Relaxed structures from a DFT study of N at the Σ3 (111)[1-10] symmetric tilt grain boundary in bcc Ta

They can include metastable forms and reference structures, such as a clean host or a free molecule. Learned potentials proposed many of the starting structures, and made any amorphous part.

A periodic cell (NTa118), relaxed in r2SCAN with the first 15 atoms held:
119
Lattice="9.3474 0 0 4.6737 8.0951 0 0 0 28.5503" pbc="T T T"
Ta 2.171 1.253 0
Ta 7.177 1.253 0
Ta 4.674 2.698 0
Ta 9.347 3.693 0
Ta 4.674 5.588 0
Ta 7.872 6.249 0
Ta 10.823 6.249 0
Ta 0 0 1.422
Ta 4.674 0.102 1.476
Ta 2.425 3.997 1.476
Ta 6.923 3.997 1.476
Ta 0 0 27.129
Ta 4.674 0.102 27.075
Ta 2.425 3.997 27.075
Ta 6.923 3.997 27.075
Ta 9.348 2.577 2.445
Ta 6.9 6.811 2.449
Ta 11.795 6.812 2.449
Ta 4.674 2.7 2.6
Ta 9.348 5.401 2.692
Ta 2.361 1.377 3.315
Ta 6.987 1.378 3.315
Ta 4.674 5.366 3.309
Ta 9.348 0.011 4.273
Ta 7.035 4.073 4.302
Ta 11.662 4.072 4.302
Ta 9.348 8.081 4.281
Ta 9.348 2.687 5.228
Ta 6.978 6.788 5.22
Ta 11.718 6.788 5.22
Ta 4.674 2.706 5.354
Ta 9.347 5.426 5.929
Ta 2.306 1.381 6.202
Ta 7.042 1.381 6.202
Ta 4.674 5.405 6.191
Ta 9.347 0.011 7.147
Ta 4.674 0.071 7.111
Ta 7.013 4.069 7.132
Ta 11.683 4.068 7.132
Ta 6.956 6.803 8.062
Ta 11.739 6.803 8.062
Ta 4.674 2.72 8.24
Ta 9.348 2.729 8.183
Ta 9.347 5.669 8.704
Ta 4.674 5.397 9.049
Ta 2.312 1.348 9.084
Ta 7.035 1.348 9.084
N 9.348 4.004 9.901
Ta 4.674 0.096 10.001
Ta 7.1 4.041 9.976
Ta 11.595 4.041 9.976
Ta 4.674 8.049 10.035
Ta 7.015 6.728 10.958
Ta 11.68 6.728 10.958
Ta 9.348 2.53 11.327
Ta 4.675 2.69 11.503
Ta 9.347 5.431 11.519
Ta 4.674 5.451 11.816
Ta 2.289 1.223 11.894
Ta 7.06 1.223 11.895
Ta 7.105 4.05 12.814
Ta 11.59 4.05 12.813
Ta 9.348 7.965 12.841
Ta 4.674 8.007 12.88
Ta 9.348 5.305 14.155
Ta 3.213 1.812 14.324
Ta 6.134 1.812 14.324
Ta 4.674 4.383 14.292
Ta 6.881 6.772 14.338
Ta 11.814 6.772 14.338
Ta 9.348 2.414 14.463
Ta 4.674 8.012 15.725
Ta 7.088 4.044 15.772
Ta 11.607 4.044 15.772
Ta 9.348 7.946 15.777
Ta 2.22 1.236 16.766
Ta 7.127 1.236 16.766
Ta 9.348 5.338 16.782
Ta 4.674 5.472 16.764
Ta 4.673 2.654 16.989
Ta 9.348 2.696 17.613
Ta 7.059 6.669 17.603
Ta 11.636 6.669 17.602
Ta 2.37 3.982 18.594
Ta 6.979 3.983 18.594
Ta 4.674 8.048 18.578
Ta 9.348 8.088 18.586
Ta 2.318 1.296 19.536
Ta 7.029 1.296 19.536
Ta 4.674 5.38 19.538
Ta 9.348 5.357 19.595
Ta 4.674 2.663 20.363
Ta 9.348 2.669 20.473
Ta 7.016 6.705 20.475
Ta 11.679 6.705 20.474
Ta 2.333 4.018 21.424
Ta 7.015 4.018 21.424
Ta 4.674 8.061 21.425
Ta 9.348 8.058 21.419
Ta 2.34 1.321 22.37
Ta 7.007 1.322 22.371
Ta 4.674 5.365 22.375
Ta 9.348 5.371 22.49
Ta 4.674 2.674 23.225
Ta 9.347 2.652 23.316
Ta 6.991 6.734 23.317
Ta 11.704 6.735 23.317
Ta 7.045 4.05 24.257
Ta 11.649 4.051 24.257
Ta 9.348 8.037 24.256
Ta 4.674 8.077 24.281
Ta 2.367 1.355 25.241
Ta 6.981 1.355 25.24
Ta 4.674 5.346 25.245
Ta 9.348 5.392 25.868
Ta 4.674 2.686 25.96
Ta 9.347 2.568 26.098
Ta 6.9 6.8 26.099
Ta 11.796 6.8 26.1

A periodic cell (NTa117), relaxed in r2SCAN with the first 15 atoms held:
118
Lattice="9.3474 0 0 4.6737 8.0951 0 0 0 28.5503" pbc="T T T"
Ta 2.171 1.253 0
Ta 7.177 1.253 0
Ta 4.674 2.698 0
Ta 9.347 3.693 0
Ta 4.674 5.588 0
Ta 7.872 6.249 0
Ta 10.823 6.249 0
Ta 0 0 1.422
Ta 4.674 0.102 1.476
Ta 2.425 3.997 1.476
Ta 6.923 3.997 1.476
Ta 0 0 27.129
Ta 4.674 0.102 27.075
Ta 2.425 3.997 27.075
Ta 6.923 3.997 27.075
Ta 9.347 2.569 2.471
Ta 6.899 6.809 2.472
Ta 11.796 6.809 2.464
Ta 4.675 2.698 2.604
Ta 9.349 5.397 2.687
Ta 6.979 1.361 3.348
Ta 4.668 5.362 3.347
Ta 2.368 1.366 3.352
Ta 7.056 4.074 4.3
Ta 11.637 4.07 4.307
Ta 9.344 8.042 4.308
Ta 14.019 8.093 4.303
Ta 4.675 2.7 5.325
Ta 9.347 2.672 5.284
Ta 6.987 6.76 5.283
Ta 11.699 6.754 5.278
Ta 7.006 1.335 6.215
Ta 2.341 1.352 6.228
Ta 4.66 5.401 6.215
Ta 9.337 5.391 6.15
Ta 7.012 4.049 7.136
Ta 11.647 4.068 7.149
Ta 9.346 8.052 7.149
Ta 14.017 8.093 7.194
Ta 9.339 2.707 8.146
Ta 7.014 6.735 8.146
Ta 4.648 2.684 8.151
Ta 11.639 6.72 8.18
Ta 7.052 1.275 9.044
Ta 4.63 5.471 9.044
Ta 2.309 1.333 9.069
Ta 9.242 5.336 9.218
Ta 6.663 3.847 9.904
Ta 4.682 0.1 9.98
Ta 2.428 4.006 9.98
Ta 0.026 0.016 10.109
N 8.256 4.768 11.021
Ta 9.36 3.021 11.138
Ta 7.295 6.596 11.139
Ta 11.523 6.653 11.151
Ta 4.683 2.704 11.707
Ta 2.24 1.294 11.797
Ta 7.188 1.268 11.82
Ta 4.691 5.592 11.82
Ta 7.093 4.095 12.763
Ta 11.648 4.1 12.771
Ta 9.374 8.038 12.771
Ta 0.054 0.031 12.885
Ta 9.396 5.424 13.664
Ta 3.198 1.847 14.272
Ta 6.161 1.861 14.277
Ta 9.353 2.596 14.287
Ta 4.692 4.407 14.277
Ta 6.925 6.802 14.287
Ta 11.804 6.816 14.294
Ta 0.015 0.008 15.665
Ta 7.123 4.112 15.692
Ta 11.585 4.119 15.689
Ta 9.359 7.976 15.688
Ta 9.363 5.409 16.577
Ta 2.229 1.29 16.721
Ta 7.141 1.289 16.726
Ta 4.685 5.54 16.726
Ta 4.682 2.704 16.934
Ta 9.36 2.793 17.526
Ta 7.097 6.712 17.526
Ta 11.628 6.714 17.532
Ta 0.014 0.009 18.51
Ta 4.687 0.047 18.524
Ta 2.384 4.036 18.524
Ta 6.989 4.035 18.525
Ta 2.329 1.345 19.488
Ta 7.043 1.345 19.491
Ta 4.685 5.427 19.49
Ta 9.359 5.405 19.496
Ta 4.683 2.703 20.336
Ta 9.357 2.722 20.42
Ta 7.034 6.745 20.419
Ta 11.681 6.745 20.423
Ta 0.009 0.005 21.375
Ta 7.027 4.057 21.383
Ta 11.685 4.056 21.384
Ta 9.355 8.091 21.385
Ta 2.347 1.354 22.33
Ta 7.015 1.355 22.33
Ta 4.681 5.395 22.33
Ta 9.354 5.4 22.435
Ta 4.68 2.701 23.203
Ta 9.353 2.679 23.278
Ta 6.996 6.76 23.278
Ta 11.71 6.76 23.278
Ta 7.053 4.072 24.237
Ta 11.65 4.072 24.238
Ta 9.351 8.053 24.237
Ta 0.004 0.002 24.251
Ta 2.372 1.369 25.213
Ta 6.982 1.368 25.211
Ta 4.677 5.36 25.213
Ta 4.677 2.697 25.946
Ta 9.349 5.398 25.868
Ta 9.349 2.571 26.084
Ta 6.901 6.81 26.083
Ta 11.797 6.809 26.083

A slab (NTa118), relaxed in r2SCAN with the first 15 atoms held:
119
Lattice="9.3474 0 0 4.6737 8.0951 0 0 0 40.89" pbc="T T F"
Ta 4.674 0.081 19.424
Ta 2.422 3.983 19.418
Ta 6.926 3.983 19.418
Ta 4.675 8.084 19.473
Ta 2.164 1.237 20.904
Ta 7.184 1.237 20.904
Ta 4.674 2.682 20.896
Ta 9.348 3.675 20.901
Ta 4.674 5.579 20.894
Ta 7.875 6.229 20.901
Ta 10.821 6.229 20.901
Ta 4.675 8.074 22.334
Ta 4.674 0.076 22.375
Ta 2.42 3.981 22.373
Ta 6.929 3.981 22.373
Ta 4.674 5.306 6.483
Ta 9.348 5.306 6.49
Ta 7.009 6.759 7.216
Ta 11.687 6.76 7.216
Ta 4.674 2.615 7.271
Ta 9.348 2.619 7.261
Ta 7.01 4.099 8.018
Ta 11.685 4.099 8.018
Ta 9.348 7.943 8.065
Ta 4.674 7.95 8.066
Ta 2.339 1.346 8.827
Ta 7.01 1.346 8.827
Ta 4.674 5.329 9.091
Ta 9.348 5.331 9.099
Ta 4.674 2.65 9.928
Ta 9.348 2.652 9.92
Ta 7.012 6.735 9.986
Ta 11.684 6.735 9.987
Ta 2.334 3.999 10.902
Ta 7.015 3.999 10.902
Ta 4.674 8.085 10.88
Ta 9.348 8.075 10.905
Ta 2.331 1.311 11.829
Ta 7.018 1.311 11.829
Ta 4.674 5.391 11.871
Ta 9.348 5.385 11.89
Ta 4.674 2.672 12.768
Ta 9.348 2.684 12.774
Ta 7.021 6.729 12.823
Ta 11.675 6.729 12.823
Ta 4.674 8.08 13.707
Ta 2.329 4.031 13.752
Ta 7.019 4.031 13.752
Ta 9.348 8.069 13.76
Ta 2.327 1.329 14.699
Ta 7.021 1.329 14.699
Ta 4.674 5.385 14.714
Ta 9.348 5.376 14.825
Ta 4.674 2.675 15.589
Ta 9.348 2.659 15.663
Ta 6.998 6.741 15.667
Ta 11.698 6.742 15.667
Ta 7.049 4.05 16.594
Ta 11.647 4.05 16.594
Ta 9.348 8.033 16.608
Ta 4.674 8.078 16.6
Ta 2.366 1.349 17.575
Ta 6.982 1.349 17.575
Ta 4.674 5.346 17.576
Ta 9.348 5.382 18.204
Ta 4.674 2.681 18.31
Ta 9.348 2.558 18.445
Ta 6.9 6.793 18.449
Ta 11.796 6.794 18.449
Ta 9.348 2.55 23.363
Ta 6.897 6.789 23.362
Ta 11.8 6.79 23.361
Ta 4.675 2.674 23.485
Ta 9.348 5.377 23.585
Ta 2.365 1.345 24.228
Ta 6.984 1.345 24.228
Ta 4.675 5.34 24.225
Ta 7.051 4.048 25.189
Ta 11.646 4.048 25.189
Ta 9.348 8.028 25.188
Ta 4.675 8.073 25.201
Ta 4.675 2.668 26.209
Ta 9.348 2.664 26.151
Ta 6.993 6.733 26.153
Ta 11.704 6.733 26.153
Ta 9.348 5.378 26.993
Ta 2.322 1.32 27.105
Ta 7.027 1.32 27.105
Ta 4.675 5.37 27.099
Ta 2.328 4.025 28.03
Ta 7.021 4.025 28.03
Ta 9.348 8.058 28.021
Ta 4.675 8.055 28.119
Ta 4.675 2.67 28.989
Ta 9.348 2.692 29.007
Ta 7.019 6.713 29.01
Ta 11.678 6.713 29.01
Ta 2.303 1.312 29.943
Ta 7.046 1.312 29.943
Ta 9.348 5.413 29.873
Ta 4.675 5.348 29.956
Ta 4.675 0.004 30.911
Ta 7.058 4.04 30.872
Ta 11.639 4.04 30.872
Ta 4.675 8.019 30.931
Ta 4.675 2.686 31.768
Ta 9.348 2.647 32.047
Ta 6.921 6.745 31.992
Ta 11.776 6.745 31.992
Ta 9.348 5.695 32.638
Ta 2.397 1.352 32.757
Ta 6.953 1.352 32.757
Ta 4.675 5.208 32.891
Ta 4.675 7.931 33.523
Ta 7.25 3.954 33.6
Ta 11.447 3.954 33.6
Ta 4.675 0.215 33.66
N 9.348 3.984 33.763
Ta 4.675 2.751 34.422

A slab (NTa118, net moment 1.7 μB), relaxed in r2SCAN with the first 15 atoms held:
119
Lattice="9.3474 0 0 4.6737 8.0951 0 0 0 40.89" pbc="T T F"
Ta 4.674 0.081 19.424
Ta 2.422 3.983 19.418
Ta 6.926 3.983 19.418
Ta 4.675 8.084 19.473
Ta 2.164 1.237 20.904
Ta 7.184 1.237 20.904
Ta 4.674 2.682 20.896
Ta 9.348 3.675 20.901
Ta 4.674 5.579 20.894
Ta 7.875 6.229 20.901
Ta 10.821 6.229 20.901
Ta 4.675 8.074 22.334
Ta 4.674 0.076 22.375
Ta 2.42 3.981 22.373
Ta 6.929 3.981 22.373
N 11.681 5.344 6.24
Ta 4.459 5.24 6.423
Ta 9.556 5.244 6.424
Ta 7.005 6.715 7.124
Ta 11.683 7.139 7.196
Ta 4.768 2.554 7.285
Ta 9.249 2.56 7.277
Ta 7.007 4.135 8.003
Ta 11.681 4.09 7.971
Ta 4.742 7.963 8.085
Ta 9.273 7.952 8.081
Ta 2.337 1.345 8.826
Ta 7.007 1.387 8.858
Ta 4.663 5.346 9.051
Ta 9.354 5.347 9.056
Ta 4.644 2.666 9.948
Ta 9.373 2.668 9.94
Ta 7.01 6.737 9.946
Ta 11.68 6.77 9.993
Ta 2.332 4.026 10.911
Ta 7.013 4.011 10.907
Ta 4.686 8.087 10.887
Ta 9.334 8.079 10.911
Ta 2.331 1.311 11.831
Ta 7.017 1.313 11.829
Ta 4.678 5.393 11.86
Ta 9.343 5.387 11.879
Ta 4.67 2.676 12.775
Ta 9.353 2.688 12.783
Ta 7.021 6.723 12.823
Ta 11.675 6.725 12.819
Ta 7.019 4.026 13.749
Ta 4.682 8.079 13.704
Ta 2.33 4.034 13.756
Ta 9.342 8.068 13.756
Ta 2.328 1.329 14.698
Ta 7.021 1.327 14.694
Ta 4.676 5.385 14.709
Ta 9.347 5.375 14.819
Ta 4.674 2.677 15.592
Ta 9.35 2.659 15.664
Ta 6.999 6.741 15.666
Ta 11.7 6.743 15.664
Ta 7.052 4.05 16.594
Ta 11.649 4.052 16.594
Ta 9.349 8.032 16.607
Ta 4.676 8.078 16.599
Ta 6.983 1.348 17.571
Ta 2.368 1.351 17.575
Ta 4.675 5.346 17.575
Ta 9.348 5.381 18.206
Ta 4.676 2.681 18.311
Ta 9.348 2.557 18.444
Ta 6.9 6.793 18.447
Ta 11.797 6.793 18.449
Ta 9.348 2.546 23.363
Ta 6.897 6.79 23.364
Ta 11.799 6.79 23.364
Ta 4.675 2.675 23.484
Ta 9.348 5.375 23.582
Ta 2.366 1.344 24.229
Ta 6.983 1.344 24.229
Ta 4.675 5.34 24.227
Ta 7.055 4.052 25.186
Ta 11.641 4.052 25.186
Ta 9.348 8.024 25.186
Ta 4.675 8.073 25.204
Ta 4.675 2.676 26.198
Ta 9.348 2.663 26.156
Ta 7 6.731 26.156
Ta 11.697 6.731 26.156
Ta 9.348 5.374 27.009
Ta 2.329 1.322 27.103
Ta 7.02 1.322 27.103
Ta 4.675 5.383 27.1
Ta 7.026 4.034 28.025
Ta 11.671 4.034 28.025
Ta 9.348 8.055 28.026
Ta 4.675 8.073 28.125
Ta 4.675 2.675 28.974
Ta 9.348 2.699 29.025
Ta 7.03 6.712 29.026
Ta 11.667 6.713 29.026
Ta 2.324 1.315 29.934
Ta 7.025 1.316 29.934
Ta 4.674 5.387 29.935
Ta 9.348 5.372 29.948
Ta 2.328 4.025 30.854
Ta 7.021 4.026 30.854
Ta 4.675 8.068 30.926
Ta 9.349 8.056 30.854
Ta 4.675 2.671 31.745
Ta 9.349 2.641 31.99
Ta 6.989 6.729 31.99
Ta 11.708 6.729 31.99
Ta 2.415 1.364 32.775
Ta 6.935 1.365 32.775
Ta 4.674 5.28 32.776
Ta 9.348 5.367 32.751
Ta 2.339 4.017 33.547
Ta 7.009 4.02 33.547
Ta 4.674 8.066 33.492
Ta 9.35 8.067 33.546
Ta 4.675 2.668 34.381

A slab (NTa118, net moment 2 μB), relaxed in r2SCAN with the first 15 atoms held:
119
Lattice="9.3474 0 0 4.6737 8.0951 0 0 0 40.89" pbc="T T F"
Ta 4.674 0.081 19.424
Ta 2.422 3.983 19.418
Ta 6.926 3.983 19.418
Ta 4.675 8.084 19.473
Ta 2.164 1.237 20.904
Ta 7.184 1.237 20.904
Ta 4.674 2.682 20.896
Ta 9.348 3.675 20.901
Ta 4.674 5.579 20.894
Ta 7.875 6.229 20.901
Ta 10.821 6.229 20.901
Ta 4.675 8.074 22.334
Ta 4.674 0.076 22.375
Ta 2.42 3.981 22.373
Ta 6.929 3.981 22.373
Ta 4.726 5.228 6.505
Ta 9.338 5.305 6.453
N 1.27 0.773 7.078
Ta 6.904 6.986 7.128
Ta 9.482 2.494 7.214
Ta 11.568 6.655 7.15
Ta 4.825 2.602 7.259
Ta 7.06 4.151 7.938
Ta 11.694 4.081 8.037
Ta 13.819 7.827 8.115
Ta 9.36 7.949 8.087
Ta 2.346 1.356 8.787
Ta 6.998 1.377 8.823
Ta 4.675 5.283 9.105
Ta 9.345 5.345 9.073
Ta 9.346 2.647 9.924
Ta 4.732 2.659 9.939
Ta 11.643 6.719 9.952
Ta 6.984 6.773 9.962
Ta 2.344 3.983 10.903
Ta 7.037 4.033 10.894
Ta 9.337 8.094 10.904
Ta 13.984 8.082 10.907
Ta 7.022 1.323 11.836
Ta 2.333 1.314 11.857
Ta 4.673 5.39 11.873
Ta 9.348 5.392 11.877
Ta 4.69 2.675 12.774
Ta 9.353 2.693 12.78
Ta 7.021 6.731 12.813
Ta 11.672 6.726 12.823
Ta 4.668 8.082 13.712
Ta 2.336 4.025 13.752
Ta 7.031 4.038 13.755
Ta 9.348 8.071 13.757
Ta 2.331 1.328 14.704
Ta 7.021 1.332 14.701
Ta 4.678 5.381 14.712
Ta 9.356 5.379 14.818
Ta 4.678 2.675 15.593
Ta 9.348 2.662 15.663
Ta 6.999 6.738 15.666
Ta 11.699 6.739 15.66
Ta 11.648 4.049 16.594
Ta 7.049 4.051 16.597
Ta 9.348 8.031 16.608
Ta 4.672 8.077 16.599
Ta 2.364 1.347 17.573
Ta 6.981 1.351 17.577
Ta 4.675 5.346 17.579
Ta 9.349 5.381 18.202
Ta 4.672 2.68 18.312
Ta 9.347 2.558 18.445
Ta 6.899 6.793 18.448
Ta 11.796 6.795 18.448
Ta 9.348 2.546 23.363
Ta 6.897 6.789 23.364
Ta 11.799 6.79 23.364
Ta 4.674 2.675 23.484
Ta 9.348 5.375 23.582
Ta 2.366 1.344 24.229
Ta 6.982 1.344 24.229
Ta 4.674 5.34 24.227
Ta 7.055 4.051 25.186
Ta 11.641 4.051 25.186
Ta 9.348 8.024 25.186
Ta 4.674 8.073 25.204
Ta 4.674 2.676 26.198
Ta 9.348 2.663 26.156
Ta 7 6.731 26.156
Ta 11.697 6.731 26.156
Ta 9.348 5.374 27.009
Ta 2.329 1.322 27.103
Ta 7.02 1.322 27.103
Ta 4.674 5.383 27.1
Ta 7.025 4.034 28.025
Ta 11.671 4.034 28.025
Ta 9.348 8.055 28.025
Ta 4.674 8.073 28.125
Ta 4.674 2.675 28.974
Ta 9.348 2.699 29.025
Ta 7.029 6.712 29.026
Ta 11.666 6.712 29.026
Ta 2.324 1.315 29.934
Ta 7.025 1.316 29.934
Ta 4.674 5.387 29.935
Ta 9.348 5.372 29.948
Ta 2.327 4.025 30.854
Ta 7.021 4.025 30.854
Ta 4.674 8.067 30.926
Ta 9.348 8.056 30.854
Ta 4.674 2.671 31.745
Ta 9.348 2.641 31.99
Ta 6.988 6.729 31.99
Ta 11.707 6.729 31.99
Ta 2.414 1.364 32.775
Ta 6.935 1.365 32.775
Ta 4.674 5.28 32.776
Ta 9.348 5.367 32.751
Ta 2.339 4.017 33.547
Ta 7.008 4.019 33.547
Ta 4.674 8.066 33.492
Ta 9.349 8.067 33.547
Ta 4.674 2.668 34.381

A slab (NTa118, net moment 1.7 μB), relaxed in r2SCAN with the first 15 atoms held:
119
Lattice="9.3474 0 0 4.6737 8.0951 0 0 0 40.89" pbc="T T F"
Ta 4.674 0.081 19.424
Ta 2.422 3.983 19.418
Ta 6.926 3.983 19.418
Ta 4.675 8.084 19.473
Ta 2.164 1.237 20.904
Ta 7.184 1.237 20.904
Ta 4.674 2.682 20.896
Ta 9.348 3.675 20.901
Ta 4.674 5.579 20.894
Ta 7.875 6.229 20.901
Ta 10.821 6.229 20.901
Ta 4.675 8.074 22.334
Ta 4.674 0.076 22.375
Ta 2.42 3.981 22.373
Ta 6.929 3.981 22.373
Ta 4.674 5.197 6.39
Ta 9.348 5.264 6.456
Ta 4.674 2.586 7.087
Ta 9.348 2.563 7.21
Ta 6.969 6.639 7.182
Ta 11.727 6.64 7.182
Ta 2.339 3.995 7.973
Ta 7.01 3.995 7.973
Ta 9.348 7.844 7.961
Ta 4.674 7.878 8.012
Ta 2.282 1.225 8.756
Ta 7.066 1.225 8.756
Ta 4.674 5.209 9.097
Ta 9.348 5.243 9.074
Ta 4.674 2.313 9.674
Ta 9.348 2.598 9.89
Ta 6.999 6.658 9.959
Ta 11.696 6.658 9.959
Ta 4.674 8.091 10.839
Ta 2.442 3.941 10.871
N 4.674 3.94 10.9
Ta 6.907 3.941 10.871
Ta 9.348 7.945 10.86
Ta 2.336 1.27 11.798
Ta 7.012 1.27 11.798
Ta 9.348 5.32 11.858
Ta 4.674 5.608 12.047
Ta 4.674 2.684 12.681
Ta 9.348 2.67 12.741
Ta 7.066 6.736 12.83
Ta 11.63 6.736 12.83
Ta 0 0.002 13.713
Ta 9.348 8.052 13.75
Ta 2.332 4.027 13.751
Ta 7.017 4.027 13.751
Ta 2.351 1.328 14.688
Ta 6.997 1.328 14.688
Ta 4.674 5.395 14.786
Ta 9.348 5.362 14.806
Ta 9.348 2.646 15.632
Ta 4.674 2.673 15.581
Ta 7.006 6.744 15.674
Ta 11.69 6.744 15.675
Ta 7.054 4.045 16.591
Ta 11.642 4.045 16.591
Ta 9.348 8.031 16.605
Ta 4.674 8.084 16.614
Ta 2.367 1.351 17.569
Ta 6.981 1.351 17.569
Ta 4.674 5.346 17.597
Ta 9.348 5.383 18.211
Ta 4.674 2.677 18.308
Ta 9.348 2.557 18.434
Ta 6.906 6.799 18.447
Ta 11.79 6.799 18.448
Ta 9.348 2.546 23.363
Ta 6.897 6.79 23.364
Ta 11.799 6.79 23.364
Ta 4.675 2.675 23.484
Ta 9.348 5.375 23.581
Ta 2.366 1.343 24.229
Ta 6.983 1.343 24.229
Ta 4.674 5.34 24.226
Ta 7.056 4.051 25.185
Ta 11.641 4.051 25.185
Ta 9.348 8.023 25.185
Ta 4.674 8.072 25.205
Ta 4.674 2.676 26.197
Ta 9.348 2.662 26.156
Ta 7 6.73 26.156
Ta 11.697 6.73 26.156
Ta 9.348 5.373 27.008
Ta 2.329 1.321 27.102
Ta 7.02 1.321 27.102
Ta 4.674 5.383 27.1
Ta 7.025 4.034 28.024
Ta 11.671 4.034 28.024
Ta 9.348 8.054 28.025
Ta 4.674 8.072 28.125
Ta 4.674 2.675 28.973
Ta 9.348 2.698 29.024
Ta 7.03 6.712 29.025
Ta 11.666 6.712 29.025
Ta 2.324 1.315 29.934
Ta 7.025 1.315 29.934
Ta 4.674 5.386 29.934
Ta 9.348 5.371 29.947
Ta 2.327 4.024 30.854
Ta 7.021 4.025 30.854
Ta 4.674 8.067 30.926
Ta 9.348 8.055 30.854
Ta 4.674 2.67 31.744
Ta 9.348 2.64 31.99
Ta 6.988 6.728 31.99
Ta 11.708 6.729 31.99
Ta 9.348 5.367 32.75
Ta 2.415 1.363 32.775
Ta 6.935 1.364 32.775
Ta 4.674 5.279 32.775
Ta 2.339 4.016 33.546
Ta 7.008 4.019 33.546
Ta 4.674 8.065 33.491
Ta 9.349 8.066 33.546
Ta 4.675 2.667 34.381

A slab (NTa117, net moment 2.6 μB), relaxed in r2SCAN with the first 15 atoms held:
118
Lattice="9.3474 0 0 4.6737 8.0951 0 0 0 40.89" pbc="T T F"
Ta 4.674 0.081 19.424
Ta 2.422 3.983 19.418
Ta 6.926 3.983 19.418
Ta 4.675 8.084 19.473
Ta 2.164 1.237 20.904
Ta 7.184 1.237 20.904
Ta 4.674 2.682 20.896
Ta 9.348 3.675 20.901
Ta 4.674 5.579 20.894
Ta 7.875 6.229 20.901
Ta 10.821 6.229 20.901
Ta 4.675 8.074 22.334
Ta 4.674 0.076 22.375
Ta 2.42 3.981 22.373
Ta 6.929 3.981 22.373
Ta 9.175 5.354 6.443
Ta 9.2 2.724 7.236
Ta 11.539 6.81 7.208
Ta 4.539 2.675 7.306
Ta 6.933 6.791 7.252
Ta 9.274 0.089 8.01
Ta 11.474 4.091 7.971
Ta 9.275 8.034 8.095
Ta 6.94 4.154 8.171
Ta 4.412 5.515 8.57
Ta 2.325 1.387 8.825
Ta 6.936 1.391 8.861
Ta 9.285 5.401 9.09
Ta 9.367 2.67 9.947
Ta 4.675 2.808 9.905
N 5.742 4.768 9.93
Ta 11.613 6.779 9.944
Ta 6.91 6.683 9.954
Ta 9.313 0.006 10.817
Ta 4.629 0.021 10.905
Ta 11.655 4.052 10.861
Ta 7.192 3.916 11.099
Ta 4.671 5.391 11.721
Ta 2.319 1.331 11.786
Ta 7.011 1.277 11.849
Ta 9.388 5.411 11.916
Ta 4.667 2.683 12.766
Ta 9.357 2.677 12.816
Ta 7.005 6.724 12.809
Ta 11.671 6.734 12.807
Ta 2.341 4.052 13.735
Ta 4.663 8.057 13.684
Ta 9.335 8.075 13.74
Ta 7.018 4.032 13.83
Ta 2.313 1.334 14.665
Ta 7.018 1.317 14.71
Ta 4.662 5.391 14.693
Ta 9.357 5.385 14.844
Ta 4.66 2.682 15.585
Ta 9.347 2.661 15.678
Ta 6.984 6.745 15.658
Ta 11.696 6.742 15.674
Ta 7.039 4.05 16.612
Ta 11.643 4.055 16.595
Ta 9.339 8.034 16.602
Ta 4.668 8.074 16.597
Ta 2.358 1.349 17.556
Ta 6.976 1.342 17.576
Ta 4.666 5.346 17.577
Ta 9.349 5.384 18.198
Ta 4.666 2.677 18.307
Ta 9.345 2.556 18.444
Ta 6.897 6.795 18.444
Ta 11.797 6.793 18.456
Ta 9.347 2.546 23.363
Ta 6.897 6.789 23.364
Ta 11.799 6.79 23.364
Ta 4.673 2.675 23.483
Ta 9.348 5.375 23.582
Ta 2.365 1.344 24.229
Ta 6.982 1.344 24.229
Ta 4.674 5.34 24.227
Ta 7.054 4.051 25.186
Ta 11.64 4.051 25.186
Ta 9.347 8.024 25.187
Ta 4.674 8.073 25.204
Ta 4.674 2.676 26.198
Ta 9.348 2.663 26.155
Ta 6.999 6.731 26.156
Ta 11.696 6.731 26.156
Ta 9.348 5.374 27.009
Ta 2.328 1.322 27.103
Ta 7.019 1.322 27.103
Ta 4.674 5.383 27.1
Ta 7.025 4.034 28.025
Ta 11.67 4.034 28.025
Ta 9.348 8.055 28.026
Ta 4.674 8.073 28.125
Ta 4.674 2.675 28.974
Ta 9.348 2.699 29.025
Ta 7.029 6.712 29.026
Ta 11.666 6.712 29.026
Ta 2.323 1.315 29.935
Ta 7.025 1.316 29.934
Ta 4.674 5.387 29.935
Ta 9.348 5.372 29.948
Ta 2.327 4.025 30.855
Ta 7.021 4.025 30.855
Ta 4.674 8.067 30.926
Ta 9.348 8.056 30.854
Ta 4.674 2.671 31.745
Ta 9.348 2.641 31.99
Ta 6.988 6.729 31.99
Ta 11.707 6.729 31.99
Ta 2.414 1.364 32.775
Ta 6.934 1.365 32.775
Ta 4.673 5.28 32.776
Ta 9.348 5.367 32.751
Ta 2.339 4.017 33.547
Ta 7.008 4.019 33.547
Ta 4.674 8.066 33.492
Ta 9.349 8.067 33.547
Ta 4.674 2.668 34.381
